triclinic La₆Sn₂Te₃S (No. 2), neutral antisite Sn on the Te sublattice (site 1 of 2), 36-atom simulation cell; DFT (PBEsol); DOS within ~0.4 eV of E_F 0.425 states/eV per atom
Ca₂In₂Bi₃, (001)-cut slab, t_film ≈ 10 Å, surface ∥ parent {0001}_hex; DFT (LDA); electron work function 4.3 eV
rhombohedral Ti₃V₃Pt₂ (No. 155); r2SCAN+rVV10; DOS within ~0.4 eV of E_F 0.789 states/eV per atom; mixing energy relative to Ti₃Pt and V₃Pt in the Pm3̄n structure -23.57 meV per atom
orthorhombic YLuZr₂Co₂Ni₂Al₂ (No. 25); MACE-MPA-0 (machine-learned potential); bulk elastic modulus 106 GPa
orthorhombic CaAg₂Sn(001) surface (No. 59), 10.6 Å slab; DFT (r2SCAN); electron work function 3.2 eV
orthorhombic CaPtAl(010) surface (No. 57), 7.5 Å slab; r2SCAN+SOC; electron work function 3.3 eV
Fe4Pt4Ni (I4/mmm), (100) surface, 4.0 Å film; HISS (remark: doubtful: it includes the strain energy of another functional's geometry); E_surf 2.1 J/m²
AlSCl, neutral antisite Cl on the S sublattice in a sheet, 36-atom simulation cell; HSEsol (remark: doubtful); total spin moment m_s of the cell 1 μB
rhombohedral Sc₄PdZnAl₂ (No. 166), neutral antisite Zn on the Sc sublattice (next to 4 Al, 1 Pd and 3 Zn), 32 atoms per supercell, pure elements as reference; hybrid DFT (HSE06) (remark: doubtful: it includes the strain energy of another functional's geometry); formation energy 0.9 eV
monoclinic La₂C₂N₄O (No. 15), P atom occupying an O lattice site, on 1 of 6 sublattice sites; DFT (PBEsol); total spin moment m_s of the cell 1 μB; max. atomic spin moment m_s 0.469 μB
orthorhombic Cu₂NiGeS₄ (No. 42); WC; DOS within ~0.4 eV of E_F 0.642 states/eV per atom; spin polarization near E_F -6.19 %
rhombohedral CuAg₃Al₃ (No. 146); PET-MAD-S 1.6 (machine-learned potential); bulk elastic modulus 91 GPa
spinel Mg₂SiO₄, As atom occupying an O lattice site, on 1 of 16 sublattice sites; DFT (PBEsol) (remark: doubtful); total spin moment m_s of the cell 0.500 μB; max. atomic spin moment m_s 0.161 μB
monoclinic Y₂ZrO₅ (No. 15), neutral Y vacancy, 32 atoms per supercell, pure elements as reference; WC (remark: doubtful: it includes the strain energy of another functional's geometry); formation energy 13.3 eV
hexagonal Co₃Zn(112̄0) surface (No. 187), 6.3 Å slab; hybrid DFT (HSE06) (remark: doubtful: the cells may be in different spin or electronic states, so their differences needn't come from the stated change); DOS within ~0.2 eV of E_F 0.267 states/eV per atom; spin polarization near E_F 8.67 %; max. atomic spin moment m_s 2.130 μB
GeSi6C (R3m), (11-20) surface, 9.2 Å film; MS-PBEl; DOS within ~0.2 eV of E_F 0.214 states/eV per atom
cubic HoOH(110) surface (No. 216), 3.7 Å slab; DFT (r2SCAN); E_vac − E_VBM 4.8 eV
cubic FeAl₂ (No. 227), Si atom occupying an Al lattice site (14-fold site), on 1 of 16 sublattice sites; DFT (PBEsol); a-axis lattice constant 10.80 Å; average distance from the dopant site to its 14 nearest neighbors 2.766 Å; relative change in mean atomic volume -0.487 %
cristobalite SiO₂ (No. 92); hybrid DFT (HSE06); calculated width of the largest electronic gap close to E_F 7.463 eV; calculated energy gap between occupied and unoccupied states 7.463 eV [expt.: SiO2 (quartz, P3121): band gap = 9.0 eV (approximate)]
NbW2Mo4 (I4mm), (100) surface, 7.9 Å film; vdW-DF3-opt2; calculated band gap 0.0 eV
pyrochlore La₂Sn₂O₇, Cd atom occupying a Sn lattice site, on 1 of 8 sublattice sites; PBEsol+D3(BJ); total spin moment m_s of the cell 1.998 μB; max. atomic spin moment m_s 0.205 μB
L10 CoPt (P4/mmm), In substituting for Pt, 25% In; hybrid DFT (HSE06); DOS within ~0.4 eV of E_F 0.330 states/eV per atom; spin polarization near E_F -39.24 %; total spin moment m_s of the cell 9.196 μB; max. atomic spin moment m_s 2.319 μB
monoclinic In₄NAs₂Sb (No. 8); DFT (r2SCAN); DOS within ~0.4 eV of E_F 0.118 states/eV per atom
ZnAlNO (Pca21), C substituting for N, 1 in 8; DFT (r2SCAN) (remark: doubtful); calculated width of the largest electronic gap close to E_F 1.282 eV